Calculated properties

compound & space group & theory & surface formation energy [J m-2] \\
\hline
TiW₄C₅(10-13) surface & P6₃/mmc & r²SCAN & 3.90 \\